First-principles data

r²SCAN+rVV10 run on amorphous Ta2O5 with 4.7 OH/nm², reaction O-H* + RuCpEt(CO)2 → O-Ru(C5H5)(CO)2* + C2H6 (RuCpEt(CO)2 = dicarbonyl(cyclopentadienyl)(ethyl)ruthenium), 1.27 nm² cell (remark: not checked against measurements; one patch of a glass that a learned potential made; the slab has a lower form) finished: reaction energy (from the separated reactants to the adsorbed products) = -1.53 eV, reaction energy (from the separated reactants to the separated products) = -1.28 eV, reaction energy (from the separated reactants to the separated products, with the surface annealed) = -1.38 eV, desorption energy of the gaseous product = 0.25 eV
optB88-vdW//rev-vdW-DF2 run on MoO(C2H4)Cl3* → MoOCl3* + C2H4* on Mo(110) (remark: this method puts whole depositions too far uphill) finished: reaction energy (each species adsorbed separately) = -0.73 eV
LDA on r²SCAN+rVV10 geometries run on Mg replacing Al at the 180° (21-30) DW in wurtzite-phase AlN, an IDB* with a kink every 2½ cells, whose step moves those kinks, at +4% biaxial strain across the polar axis, charge -1, one defect per 83 Å² of wall (remark: not checked against measurements; uncorrected for its images' field, which can attract the wall) finished: barrier for the wall to step through the defect (easier direction) = 0.479 eV, barrier for the wall to step through the defect (harder direction) = 0.483 eV, highest overall climb for the wall to pass the defect (easier direction) = 0.728 eV, highest overall climb for the wall to pass the defect (harder direction) = 0.779 eV
rev-vdW-DF2 run on substitutional Ag impurity at a lattice site 4.6 Å beneath the (100) surface of W (remark: this method missed its lab check on pure metals) finished: substitution energy (Ag taken from solid Ag, W returned to solid W) = 2.53 eV
a mean-field microkinetic model on RPBE//rev-vdW-DF2 (worse than guessing on published processes) run on thermal ALD of Al3Ti on Al-terminated Al3Ti(110) from Ti(CH3)2Cp2, then Al(CH3CH(CH2)CH3)3, doses: 10 Pa for 2 s then 100 Pa for 10 s, with 5 s purges (remark: this model missed its lab check; the model has no sink for the precursor's carbon, so any that stays limits growth; no growth of Al3Ti; that may be false, as this functional puts deposition too far uphill) finished: net Al growth per cycle (100 °C) = 0.00 atoms/nm², net Ti growth per cycle (100 °C) = 0.00 atoms/nm², net Al growth per cycle (200 °C) = 0.00 atoms/nm², net Ti growth per cycle (200 °C) = 0.00 atoms/nm², net Al growth per cycle (300 °C) = 0.00 atoms/nm², net Ti growth per cycle (300 °C) = 0.00 atoms/nm²
rev-vdW-DF2 run on Te at the P site of monolayer black phosphorus (free-standing) finished: most stable charge with Fermi level in mid gap = 0.00 e
PBEsol on HSE06 geometries run on monoclinic ZrO2 (P21/c), Si on Zr's site, charge -1, spin 1/2, about C1 symmetry, nucleus: O with 1 Si at 1.66 Å and 2 Zr at 2.13 to 2.22 Å, 1.66 Å from the atom with the most spin finished: isotropic ¹⁷O hyperfine coupling a = -60.4 MHz, axial ¹⁷O hyperfine coupling b (A∥ = a + 2b) = -7.87 MHz, quadrupole coupling eQVzz/h of ¹⁷O = -3.11 MHz, net spin on the atom (in its Voronoi cell) = 0.052 electrons
rev-vdW-DF2//r²SCAN+rVV10 run on α-cristobalite SiO2(101) with a single-silanol surface concentration of 4.9 × 10¹⁴ cm⁻², reaction O-SiH2(NEt2)* + NH2 → O-SiH(NEt2)* + NH3 (hydrogen abstraction by a radical; following O-H* + SiH2(NEt2)2 → O-SiH2(NEt2)* + HNEt2; the grafted Si is bonded to one O of the surface), 1.63 nm² cell (remark: not checked against measurements) finished: reaction energy (from the separated reactants to the separated products) = -0.91 eV, reaction energy (from the separated reactants to the adsorbed products, before desorption) = -1.44 eV, desorption energy of the gaseous product = 0.53 eV
ωB97M-V//ωB97X-D3(BJ) run on the gas-phase dissociative ionization e⁻ + GeF4(NH3) → GeF3(NH3)⁺ + F + 2 e⁻ (remark: not checked against measurements) finished: thermochemical threshold energy at 0 K = 12.28 eV
GGA-PBEsol run on wurtzite AlN alloyed with Zn and Ta at 8.33% and 4.17% of the cation sites, respectively, stress-free, one quasi-random Al42Zn4Ta2N48 cell (remark: the same calculation in r2SCAN+rVV10 missed its lab check) finished: optical permittivity perpendicular to c = 4.91, optical permittivity along c = 5.15
r²SCAN run on isolated Ru atom dissolved in a-SiO2 (OH:Si = 1:6), charge 0, mean over cells' lowest sites (remark: the glass is a bond-switching model) finished: Bader charge of Ru = 0.62 e, net spin moment = 1.3 μB
PBEsol ΔSCF on r²SCAN+rVV10 geometries run on bare Si(100) in the p(2×2) buckled-dimer reconstruction, surface Si atom (bonded to 3 Si, and to C of the adsorbate; 0.4 Å below the adsorbate-free surface's top heavy atom) beside intact adsorbed acetic acid, coverage 0.85 per nm² finished: core-level Si 2p3/2 binding energy (from the vacuum level of the adsorbate-free surface, calibrated to one measured line) = 104.24 eV, core-level Si 2p3/2 binding-energy shift (relative to the substrate's own line) = -0.10 eV
r²SCAN+rVV10 run on bilayer of α-In2Se3-type Ga2S3 (fourfold side down) with its upper layer shifted 1/6 of the cell's long diagonal from AbBcA AcCbA stacking, sites lettered from the bottom, anions in capitals, AbBcA BaAcB is at 1/3 (remark: not checked against measurements) finished: energy relative to AbBcA BaAcB stacking = 39.77 meV per unit cell, interlayer spacing between the facing atomic planes = 3.436 Å, electrostatic potential step (vacuum above minus below) = -3113.9 mV
r²SCAN run on NiAl (Pm-3m), Mo on Ni's site at the antiphase boundary on (112), with a shift of 1/2[11-1] (remark: not checked against measurements) finished: segregation energy (on the site nearest the fault plane, negative if bound) = -0.487 eV
scalar-relativistic r²SCAN run on an isolated pair of neutral Ca and Ir atoms, lowest electronic state found finished: highest occupied orbital energy (0.3 Å apart) = -4.56 eV, highest occupied orbital energy (0.35 Å apart) = -4.50 eV, highest occupied orbital energy (0.4 Å apart) = -4.21 eV, highest occupied orbital energy (0.45 Å apart) = -2.53 eV, highest occupied orbital energy (0.5 Å apart) = -2.02 eV, highest occupied orbital energy (0.6 Å apart) = -1.89 eV
r²SCAN run on Cl on O's site in amorphous InGaZnO4, charge +1, as a chloride ion, with Cl bonded to Ga at 2.28 Å, Ga at 2.55 Å, In at 2.66 Å (remark: a learned potential made the glass) finished: highest harmonic wavenumber of the defect's atoms, with the host held = 301 cm-1, Bader charge of that Cl = -0.63 e
ωB97X-D3(BJ) run on gaseous PO2(OH)⁺, doublet, cation of: hydroxodioxophosphorus finished: zero-point energy = 0.582 eV, lowest harmonic wavenumber = 286 cm-1, highest harmonic wavenumber = 3674 cm-1
B3LYP-D4/C-PCM run on second transition state in the aqueous cleavage of the Si-O bond of Si(OH)2-O in the ring Si(OH)2O(Si(OH)2O)2 (a cluster model of strained SiO2) by OH⁻, 3 further explicit waters, etchant at 1 mol/L, associative path; at this point: Si-O breaks finished: Si-O distance (bond to the leaving group) = 2.183 Å, magnitude of the imaginary frequency = 158 cm-1
a mean-field microkinetic model on r²SCAN+rVV10//rev-vdW-DF2 (worse than guessing on published processes) run on thermal ALD of TiSi2 films on a (021)-oriented, Si-terminated C49-TiSi2 substrate (axes a < c < b) by successive exposures to TiBr4 and SiH3Cl, doses: 10 Pa for 2 s then 100 Pa for 10 s, with 5 s purges (remark: this model missed its lab check; some by-products' volatility is assumed; saturation is unsure, as dense layers rebuild the surface; no growth of TiSi2; that may be false, as this functional puts deposition too far uphill) finished: net Si growth per cycle (200 °C) = 0.00 atoms/nm², net Ti growth per cycle (200 °C) = 0.00 atoms/nm², net Si growth per cycle (300 °C) = 0.19 atoms/nm², net Ti growth per cycle (300 °C) = 0.095 atoms/nm²
r²SCAN-D4//ωB97X-D3(BJ) run on gas-phase ion-pair formation e⁻ + Ru(CO)4(NCMe) → Ru(CO)4⁻ + MeCN⁺ + e⁻, NCMe: acetonitrile (remark: not checked against measurements) finished: thermochemical threshold energy at 0 K = 10.50 eV
r²SCAN run on amorphous oxide with a metal composition of In:Ga:Zn = 5:1:6, Zn atom (bonded to 4 O; 3.82 Å from the defect) at an O vacancy (charge 0; the missing O was bonded to 2 In and 2 Zn; nearest metals Zn at 2.1 Å, In at 2.3 Å, Zn at 2.3 Å, In at 2.5 Å and Zn at 2.9 Å) (remark: not checked against measurements; a learned potential made the glass; it may ionize in a larger cell; with the core hole its sign may differ) finished: initial-state Zn 1s binding-energy shift (relative to its element's mean in the defect-free film) = 0.24 eV, initial-state Zn 1s binding-energy shift (relative to the same atom without the defect) = 0.20 eV
GGA-PBEsol run on substitutional Si on the Al sublattice at the (211) twin boundary in θ-CuAl2, one solute atom per 0.74 nm² (remark: not checked against measurements) finished: Rice-Wang change in the work of separation per solute atom (negative if embrittling) (solute at its most stable site on either fracture surface) = -0.01 eV
r²SCAN + Boltzmann transport with a constant mean free path run on Rh2B (Pnma, orthorhombic), r2SCAN structure, axes b < a < c (remark: this method missed its lab check; a component's sign depends on the scattering that is assumed; the bands' parts of the mean Hall coefficient nearly cancel, so unequal scattering could change even its sign) finished: ordinary weak-field Hall coefficient at 295 K (negative if electron-like) (field along a) = 0.371 ×10⁻¹⁰ m³/C, ordinary weak-field Hall coefficient at 295 K (negative if electron-like) (field along b) = -2.50 ×10⁻¹⁰ m³/C, ordinary weak-field Hall coefficient at 295 K (negative if electron-like) (field along c) = 0.990 ×10⁻¹⁰ m³/C, ordinary weak-field Hall coefficient at 295 K (negative if electron-like) (averaged over directions) = -0.379 ×10⁻¹⁰ m³/C
transition-state theory on ωB97M-V//r²SCAN+rVV10 run on Si(001)-(2×1):H with a single C atom directly beneath the reaction site, reaction SiH4(g) + H* → SiH3* + H2(g) (exchange with a surface group; the molecule's Si atom gives one of its own H atoms to the leaving group, and takes the surface's) at a surface Si atom, 2.36 nm² cell (remark: not checked against measurements) finished: log10 of the rate of crossing the barrier in s⁻¹ (from the gas at 1 Torr, per free site, 400 °C) = -11.8, log10 of the rate of crossing the barrier in s⁻¹ (from the gas at 1 Torr, per free site, 600 °C) = -7.8, log10 of the rate of crossing the barrier in s⁻¹ (from the gas at 1 Torr, per free site, 800 °C) = -5.3, log10 of the rate of crossing the barrier in s⁻¹ (from the gas at 1 Torr, per free site, 1000 °C) = -3.5, log10 of the rate constant of crossing the barrier in s⁻¹ (from the adsorbed state, 400 °C) = -4.8, log10 of the rate constant of crossing the barrier in s⁻¹ (from the adsorbed state, 600 °C) = -0.6